Computed values

According to DFT (PBE), FeCr3S6 in R-3 has a maximum on-site magnetic moment of 2.37 Bohr magnetons, a saturation magnetization of 0.15 T and a magnetic energy difference ΔE = E_other − E_FM (lowest-energy other order) of -51 meV per magnetic atom.